Computed values

Task: estimate the GW (G0W0 from PBE) result for ordered Mg0.5Zn0.5O in P-4m2 (+2% biaxial strain in the (001) plane, other dimensions held).
Answer: computed energy gap 3.40 eV
In experiments on Mg0.5Zn0.5O (alloy), the band gap is 4.5 eV (film).